First-principles data

| compound | space group | system | theory | remark | result |
|---|---|---|---|---|---|
| zinc-blende GaP | F-43m | point defect Sn_P, minimum-energy configuration at every charge state | HSE06 hybrid DFT | the spin is unsure; not checked against measurements | variation in defect formation energy with Fermi level at the top of the valence band, charge state +1, isotropic volume change of -1.5% 139 meV; variation in defect formation energy with Fermi level at the top of the valence band, charge state +1, isotropic volume change of +1.5% -136 meV; formation energy shift for q = +1 at EF = EV under -2% in-plane biaxial strain on (001), energetically preferred orientation 172 meV; formation energy shift for q = +1 at EF = EV under +2% in-plane biaxial strain on (001), energetically preferred orientation -129 meV; ΔE_form (-1% strain, uniaxial stress ∥ [110], q = +1, EF at VBM, most stable orientation) 84 meV; ΔE_form (+1% strain, uniaxial stress ∥ [110], q = +1, EF at VBM, most stable orientation) -57 meV |
| sapphire (Al2O3) | - | (La_Al–Si_Al) defect complex, minimum-energy configuration at every charge state | HSE06 hybrid DFT | not checked against measurements | variation in defect formation energy with Fermi level at the top of the valence band, charge state -1, isotropic volume change of -1.5% 683 meV; variation in defect formation energy with Fermi level at the top of the valence band, charge state -1, isotropic volume change of +1.5% -681 meV; strain-induced shift in formation energy under -2% in-plane biaxial strain on (001), q = -1, EF = E_VBM 1631 meV; strain-induced shift in formation energy under +2% in-plane biaxial strain on (001), q = -1, EF = E_VBM -1845 meV; ΔE_form (-1% strain, uniaxial stress ∥ [100], q = -1, EF at VBM, most stable orientation) 246 meV; ΔE_form (+1% strain, uniaxial stress ∥ [100], q = -1, EF at VBM, most stable orientation) -358 meV |
| diamond cubic Si | Fd-3m | (S_Si–Ni_i) defect complex, minimum-energy configuration at every charge state | HSE06 hybrid DFT | - | formation energy change ΔE_form of the defect in charge state 0 for a -1.5% hydrostatic change in cell volume 25 meV; formation energy change ΔE_form of the defect in charge state 0 for a +1.5% hydrostatic change in cell volume -29 meV; strain-induced change in formation energy of the defect in charge state 0, most favourable orientation, (001) biaxial strain of -2% -102 meV; strain-induced change in formation energy of the defect in charge state 0, most favourable orientation, (001) biaxial strain of +2% -269 meV; ΔE_form (-1% strain, uniaxial stress ∥ [110], q = 0, most stable orientation) -40 meV; ΔE_form (+1% strain, uniaxial stress ∥ [110], q = 0, most stable orientation) -157 meV |
| β-Ga2O3 | - | (Fe_Ga–Zr_Ga) defect complex, minimum-energy configuration at every charge state | HSE06 hybrid DFT | the supercell may bias an open shell's anisotropy; not checked against measurements | variation in defect formation energy with Fermi level at the top of the valence band, charge state +1, isotropic volume change of -1.5% 172 meV; variation in defect formation energy with Fermi level at the top of the valence band, charge state +1, isotropic volume change of +1.5% -168 meV; strain-induced shift in formation energy under -2% in-plane biaxial strain on (001), q = +1, EF = E_VBM 316 meV; strain-induced shift in formation energy under +2% in-plane biaxial strain on (001), q = +1, EF = E_VBM -224 meV; formation energy relative to the unstrained crystal at -1% strain under [100] uniaxial stress, charge +1, Fermi energy at the valence band edge 32 meV; formation energy relative to the unstrained crystal at +1% strain under [100] uniaxial stress, charge +1, Fermi energy at the valence band edge -29 meV |
| zincite (ZnO) | - | point defect Pt_Zn, minimum-energy configuration at every charge state | HSE06 hybrid DFT | the spin is unsure; not checked against measurements | variation in defect formation energy with Fermi level at the top of the valence band, charge state +2, isotropic volume change of -1.5% 177 meV; variation in defect formation energy with Fermi level at the top of the valence band, charge state +2, isotropic volume change of +1.5% -175 meV; strain-induced shift in formation energy under -2% in-plane biaxial strain on (001), q = +2, EF = E_VBM 421 meV; strain-induced shift in formation energy under +2% in-plane biaxial strain on (001), q = +2, EF = E_VBM -435 meV; ΔE_form (-1% strain, uniaxial stress ∥ [100], q = +2, EF at VBM, most stable orientation) 91 meV; ΔE_form (+1% strain, uniaxial stress ∥ [100], q = +2, EF at VBM, most stable orientation) -33 meV |
| Ge-I | - | (As_Ge–As_Ge) defect complex, minimum-energy configuration at every charge state | HSE06 hybrid DFT | the pair may not be bound | variation in defect formation energy with Fermi level at the top of the valence band, charge state +2, isotropic volume change of -1.5% 40 meV; variation in defect formation energy with Fermi level at the top of the valence band, charge state +2, isotropic volume change of +1.5% -39 meV; formation energy shift for q = +2 at EF = EV under -2% in-plane biaxial strain on (001), energetically preferred orientation 264 meV; formation energy shift for q = +2 at EF = EV under +2% in-plane biaxial strain on (001), energetically preferred orientation 281 meV; ΔE_form (-1% strain, uniaxial stress ∥ [110], q = +2, EF at VBM, most stable orientation) 152 meV; ΔE_form (+1% strain, uniaxial stress ∥ [110], q = +2, EF at VBM, most stable orientation) 69 meV |
| periclase (MgO) | - | point defect Ni_Mg, minimum-energy configuration at every charge state | HSE06 hybrid DFT | the supercell may bias an open shell's anisotropy; not checked against measurements | variation in defect formation energy with Fermi level at the top of the valence band, charge state +1, isotropic volume change of -1.5% -31 meV; variation in defect formation energy with Fermi level at the top of the valence band, charge state +1, isotropic volume change of +1.5% 29 meV; formation energy shift for q = +1 at EF = EV under -2% in-plane biaxial strain on (001), energetically preferred orientation -98 meV; formation energy shift for q = +1 at EF = EV under +2% in-plane biaxial strain on (001), energetically preferred orientation 32 meV; ΔE_form (-1% strain, uniaxial stress ∥ [110], q = +1, EF at VBM, most stable orientation) -2 meV; ΔE_form (+1% strain, uniaxial stress ∥ [110], q = +1, EF at VBM, most stable orientation) 47 meV |
| monoclinic ZrO2 | - | (N_O–Ti_Zr) defect complex, minimum-energy configuration at every charge state | HSE06 hybrid DFT | not checked against measurements | variation in defect formation energy with Fermi level at the top of the valence band, charge state +3, isotropic volume change of -1.5% -4 meV; variation in defect formation energy with Fermi level at the top of the valence band, charge state +3, isotropic volume change of +1.5% -38 meV; strain-induced shift in formation energy under -2% in-plane biaxial strain on (001), q = +3, EF = E_VBM -319 meV; strain-induced shift in formation energy under +2% in-plane biaxial strain on (001), q = +3, EF = E_VBM 35 meV; formation energy relative to the unstrained crystal at -1% strain under [100] uniaxial stress, charge +3, Fermi energy at the valence band edge -42 meV; formation energy relative to the unstrained crystal at +1% strain under [100] uniaxial stress, charge +3, Fermi energy at the valence band edge 34 meV |
| 4H-SiC | P63mc | (Be_Si–P_C) defect complex, minimum-energy configuration at every charge state | HSE06 hybrid DFT | the spin is unsure; not checked against measurements | variation in defect formation energy with Fermi level at the top of the valence band, charge state +1, isotropic volume change of -1.5% 139 meV; variation in defect formation energy with Fermi level at the top of the valence band, charge state +1, isotropic volume change of +1.5% -142 meV; strain-induced shift in formation energy under -2% in-plane biaxial strain on (001), q = +1, EF = E_VBM 224 meV; ΔE_form (-1% strain, uniaxial stress ∥ [100], q = +1, EF at VBM, most stable orientation) 12 meV; ΔE_form (+1% strain, uniaxial stress ∥ [100], q = +1, EF at VBM, most stable orientation) -103 meV |
| rhombohedral LaAlO3 | R-3c | Ca on La's site next to N on O's site, in its lowest form at each charge | HSE06 hybrid DFT | rough, as the host's stress is far from linear; not checked against measurements | variation in defect formation energy with Fermi level at the top of the valence band, charge state +2, isotropic volume change of -1.5% 126 meV; variation in defect formation energy with Fermi level at the top of the valence band, charge state +2, isotropic volume change of +1.5% -136 meV; strain-induced shift in formation energy under +2% in-plane biaxial strain on (001), q = +2, EF = E_VBM -260 meV; ΔE_form (-1% strain, uniaxial stress ∥ [100], q = +2, EF at VBM, most stable orientation) 119 meV |
| bixbyite In2O3 | Ia-3 | Mg on In's site next to Mg on In's site, in its lowest form at each charge | HSE06 hybrid DFT | not checked against measurements | formation energy change ΔE_form of the defect in charge state 0 for a -1.5% hydrostatic change in cell volume -125 meV; formation energy change ΔE_form of the defect in charge state 0 for a +1.5% hydrostatic change in cell volume 109 meV; strain-induced change in formation energy of the defect in charge state 0, most favourable orientation, (001) biaxial strain of -2% -354 meV; strain-induced change in formation energy of the defect in charge state 0, most favourable orientation, (001) biaxial strain of +2% 44 meV; ΔE_form (-1% strain, uniaxial stress ∥ [110], q = 0, most stable orientation) -89 meV; ΔE_form (+1% strain, uniaxial stress ∥ [110], q = 0, most stable orientation) 5 meV |
| zinc-blende AlAs | F-43m | (Si_Al–V_As) defect complex, minimum-energy configuration at every charge state | HSE06 hybrid DFT | the pair may not be bound; not checked against measurements | variation in defect formation energy with Fermi level at the top of the valence band, charge state +2, isotropic volume change of -1.5% -6 meV; variation in defect formation energy with Fermi level at the top of the valence band, charge state +2, isotropic volume change of +1.5% -8 meV; formation energy shift for q = +2 at EF = EV under +2% in-plane biaxial strain on (001), energetically preferred orientation 208 meV; ΔE_form (-1% strain, uniaxial stress ∥ [110], q = +2, EF at VBM, most stable orientation) 117 meV; ΔE_form (+1% strain, uniaxial stress ∥ [110], q = +2, EF at VBM, most stable orientation) 53 meV |
| monoclinic HfO2 | P21/c | (Nb_Hf–Si_Hf) defect complex, minimum-energy configuration at every charge state | HSE06 hybrid DFT | the supercell may bias an open shell's anisotropy; not checked against measurements | formation energy change ΔE_form of the defect in charge state 0 for a -1.5% hydrostatic change in cell volume -30 meV; formation energy change ΔE_form of the defect in charge state 0 for a +1.5% hydrostatic change in cell volume 29 meV; formation energy at -2% (001) biaxial strain relative to the unstrained crystal, q = 0 -320 meV; formation energy at +2% (001) biaxial strain relative to the unstrained crystal, q = 0 97 meV; change in defect formation energy at -1% strain under uniaxial stress along [100], charge state 0 32 meV; change in defect formation energy at +1% strain under uniaxial stress along [100], charge state 0 -40 meV |
| cubic Sc2O3 | - | (Al_Sc–F_O) defect complex, minimum-energy configuration at every charge state | HSE06 hybrid DFT | not checked against measurements | variation in defect formation energy with Fermi level at the top of the valence band, charge state +1, isotropic volume change of -1.5% -116 meV; variation in defect formation energy with Fermi level at the top of the valence band, charge state +1, isotropic volume change of +1.5% 106 meV; formation energy shift for q = +1 at EF = EV under -2% in-plane biaxial strain on (001), energetically preferred orientation -144 meV; formation energy shift for q = +1 at EF = EV under +2% in-plane biaxial strain on (001), energetically preferred orientation 176 meV; ΔE_form (-1% strain, uniaxial stress ∥ [110], q = +1, EF at VBM, most stable orientation) -50 meV; ΔE_form (+1% strain, uniaxial stress ∥ [110], q = +1, EF at VBM, most stable orientation) 24 meV |
| rutile SnO2 | P42/mnm | point defect Cd_Sn, minimum-energy configuration at every charge state | HSE06 hybrid DFT | the supercell may bias an open shell's anisotropy; not checked against measurements | formation energy change ΔE_form of the defect in charge state 0 for a -1.5% hydrostatic change in cell volume 75 meV; formation energy change ΔE_form of the defect in charge state 0 for a +1.5% hydrostatic change in cell volume -78 meV; formation energy at -2% (001) biaxial strain relative to the unstrained crystal, q = 0 72 meV; formation energy at +2% (001) biaxial strain relative to the unstrained crystal, q = 0 -83 meV; change in defect formation energy at -1% strain under uniaxial stress along [100], charge state 0 6 meV; change in defect formation energy at +1% strain under uniaxial stress along [100], charge state 0 -10 meV |
| wurtzite GaN | P63mc | (Fe_Ga–Zn_Ga) defect complex, minimum-energy configuration at every charge state | HSE06 hybrid DFT | not checked against measurements | variation in defect formation energy with Fermi level at the top of the valence band, charge state -1, isotropic volume change of -1.5% 55 meV; variation in defect formation energy with Fermi level at the top of the valence band, charge state -1, isotropic volume change of +1.5% -56 meV; strain-induced shift in formation energy under -2% in-plane biaxial strain on (001), q = -1, EF = E_VBM 46 meV; strain-induced shift in formation energy under +2% in-plane biaxial strain on (001), q = -1, EF = E_VBM -226 meV; ΔE_form (-1% strain, uniaxial stress ∥ [100], q = -1, EF at VBM, most stable orientation) -28 meV; ΔE_form (+1% strain, uniaxial stress ∥ [100], q = -1, EF at VBM, most stable orientation) -51 meV |
| cubic GaAs | - | point defect Fe_Ga, minimum-energy configuration at every charge state | HSE06 hybrid DFT | - | formation energy change ΔE_form of the defect in charge state 0 for a -1.5% hydrostatic change in cell volume -1 meV; formation energy change ΔE_form of the defect in charge state 0 for a +1.5% hydrostatic change in cell volume 1 meV; formation energy at -2% (001) biaxial strain relative to the unstrained crystal, q = 0 -14 meV; formation energy at +2% (001) biaxial strain relative to the unstrained crystal, q = 0 -8 meV; change in defect formation energy at -1% strain under uniaxial stress along [110], charge state 0 -2 meV; change in defect formation energy at +1% strain under uniaxial stress along [110], charge state 0 -2 meV |
| rock-salt ZrN | Fm-3m | point defect Ti_Zr | DFT (PBEsol) | not checked against measurements | hydrostatic strain-induced shift in formation energy at ΔV/V = -1.5% -113 meV; hydrostatic strain-induced shift in formation energy at ΔV/V = +1.5% 106 meV; formation energy relative to the unstrained crystal at -2% biaxial strain in the (001) plane -273 meV; formation energy relative to the unstrained crystal at +2% biaxial strain in the (001) plane 202 meV; strain-induced shift in formation energy, uniaxial stress along [100], ε = -1% -54 meV; strain-induced shift in formation energy, uniaxial stress along [100], ε = +1% 45 meV |
| rutile GeO2 | P42/mnm | point defect Au_Ge, minimum-energy configuration at every charge state | HSE06 hybrid DFT | not checked against measurements | variation in defect formation energy with Fermi level at the top of the valence band, charge state +1, isotropic volume change of -1.5% 129 meV; variation in defect formation energy with Fermi level at the top of the valence band, charge state +1, isotropic volume change of +1.5% -125 meV; strain-induced shift in formation energy under -2% in-plane biaxial strain on (001), q = +1, EF = E_VBM 140 meV; strain-induced shift in formation energy under +2% in-plane biaxial strain on (001), q = +1, EF = E_VBM -114 meV; formation energy relative to the unstrained crystal at -1% strain under [100] uniaxial stress, charge +1, Fermi energy at the valence band edge 8 meV; formation energy relative to the unstrained crystal at +1% strain under [100] uniaxial stress, charge +1, Fermi energy at the valence band edge -26 meV |
| alpha-quartz SiO2 | - | (Hf_Si–H_i) defect complex, minimum-energy configuration at every charge state | HSE06 hybrid DFT | not checked against measurements | variation in defect formation energy with Fermi level at the top of the valence band, charge state -1, isotropic volume change of -1.5% 91 meV; variation in defect formation energy with Fermi level at the top of the valence band, charge state -1, isotropic volume change of +1.5% -86 meV; strain-induced shift in formation energy under -2% in-plane biaxial strain on (001), q = -1, EF = E_VBM 200 meV; strain-induced shift in formation energy under +2% in-plane biaxial strain on (001), q = -1, EF = E_VBM -168 meV; ΔE_form (-1% strain, uniaxial stress ∥ [100], q = -1, EF at VBM, most stable orientation) 11 meV; ΔE_form (+1% strain, uniaxial stress ∥ [100], q = -1, EF at VBM, most stable orientation) -83 meV |
| α-Ti | P63/mmc | Rh on Ti's site | DFT (PBEsol) | this method missed its lab check | hydrostatic strain-induced shift in formation energy at ΔV/V = -1.5% -60 meV; hydrostatic strain-induced shift in formation energy at ΔV/V = +1.5% 59 meV; formation energy relative to the unstrained crystal at -2% biaxial strain in the (001) plane -88 meV; formation energy relative to the unstrained crystal at +2% biaxial strain in the (001) plane 29 meV; strain-induced shift in formation energy, uniaxial stress along [100], ε = -1% -27 meV |
| zinc-blende InP | - | point defect Bi_In, minimum-energy configuration at every charge state | HSE06 hybrid DFT | - | formation energy change ΔE_form of the defect in charge state 0 for a -1.5% hydrostatic change in cell volume 100 meV; formation energy change ΔE_form of the defect in charge state 0 for a +1.5% hydrostatic change in cell volume -97 meV; formation energy at -2% (001) biaxial strain relative to the unstrained crystal, q = 0 110 meV; formation energy at +2% (001) biaxial strain relative to the unstrained crystal, q = 0 -131 meV; change in defect formation energy at -1% strain under uniaxial stress along [110], charge state 0 26 meV; change in defect formation energy at +1% strain under uniaxial stress along [110], charge state 0 -35 meV |
| diamond (C) | - | (S_C–S_C) defect complex, minimum-energy configuration at every charge state | HSE06 hybrid DFT | - | variation in defect formation energy with Fermi level at the top of the valence band, charge state +1, isotropic volume change of -1.5% 676 meV; variation in defect formation energy with Fermi level at the top of the valence band, charge state +1, isotropic volume change of +1.5% -660 meV; formation energy shift for q = +1 at EF = EV under -2% in-plane biaxial strain on (001), energetically preferred orientation 1505 meV; formation energy shift for q = +1 at EF = EV under +2% in-plane biaxial strain on (001), energetically preferred orientation -1642 meV; ΔE_form (-1% strain, uniaxial stress ∥ [110], q = +1, EF at VBM, most stable orientation) 323 meV; ΔE_form (+1% strain, uniaxial stress ∥ [110], q = +1, EF at VBM, most stable orientation) -615 meV |
| bcc Nb | - | point defect Re_Nb | DFT (PBEsol) | this method makes the host too soft in shear; a doubtful electronic state; this method missed its lab check | hydrostatic strain-induced shift in formation energy at ΔV/V = -1.5% -66 meV; hydrostatic strain-induced shift in formation energy at ΔV/V = +1.5% 67 meV; formation energy relative to the unstrained crystal at -2% biaxial strain in the (110) plane -29 meV; formation energy relative to the unstrained crystal at +2% biaxial strain in the (110) plane 58 meV; strain-induced shift in formation energy, uniaxial stress along [100], ε = -1% -14 meV; strain-induced shift in formation energy, uniaxial stress along [100], ε = +1% 14 meV |
| zinc-blende GaSb | F-43m | Be on Ga's site next to Te on Sb's site, in its lowest form at each charge | HSE06 hybrid DFT | not checked against measurements | formation energy change ΔE_form of the defect in charge state 0 for a -1.5% hydrostatic change in cell volume -65 meV; formation energy change ΔE_form of the defect in charge state 0 for a +1.5% hydrostatic change in cell volume 61 meV; strain-induced change in formation energy of the defect in charge state 0, most favourable orientation, (001) biaxial strain of -2% -105 meV; strain-induced change in formation energy of the defect in charge state 0, most favourable orientation, (001) biaxial strain of +2% 90 meV; ΔE_form (-1% strain, uniaxial stress ∥ [110], q = 0, most stable orientation) -24 meV; ΔE_form (+1% strain, uniaxial stress ∥ [110], q = 0, most stable orientation) 22 meV |
| c-BAs | - | point defect Ti_B, minimum-energy configuration at every charge state | HSE06 hybrid DFT | not checked against measurements | formation energy change ΔE_form of the defect in charge state 0 for a -1.5% hydrostatic change in cell volume 288 meV; formation energy change ΔE_form of the defect in charge state 0 for a +1.5% hydrostatic change in cell volume -281 meV; strain-induced change in formation energy of the defect in charge state 0, most favourable orientation, (001) biaxial strain of -2% 465 meV; strain-induced change in formation energy of the defect in charge state 0, most favourable orientation, (001) biaxial strain of +2% -649 meV; ΔE_form (-1% strain, uniaxial stress ∥ [110], q = 0, most stable orientation) 113 meV; ΔE_form (+1% strain, uniaxial stress ∥ [110], q = 0, most stable orientation) -158 meV |
| w-AlN | - | (Be_Al–Hf_Al) defect complex, minimum-energy configuration at every charge state | HSE06 hybrid DFT | not checked against measurements | variation in defect formation energy with Fermi level at the top of the valence band, charge state -1, isotropic volume change of -1.5% 95 meV; variation in defect formation energy with Fermi level at the top of the valence band, charge state -1, isotropic volume change of +1.5% -97 meV; strain-induced shift in formation energy under -2% in-plane biaxial strain on (001), q = -1, EF = E_VBM 438 meV; strain-induced shift in formation energy under +2% in-plane biaxial strain on (001), q = -1, EF = E_VBM -526 meV; ΔE_form (-1% strain, uniaxial stress ∥ [100], q = -1, EF at VBM, most stable orientation) 79 meV; ΔE_form (+1% strain, uniaxial stress ∥ [100], q = -1, EF at VBM, most stable orientation) -101 meV |